Simulation summary

formula  system  theory  remark  average formation energy ΔE_form per adsorbed species at 10.2 adsorbates/nm², with gaseous CH₄, NH₃ and H₂ as references [eV]
adsorbate layer of CN on RuAl(100) with Al termination  in-plane cell area 1.07 nm²  rev-vdW-DF2  not checked against measurements; the surface itself rearranges; may be far too high, as forms that rebuild the surface were set aside  2.47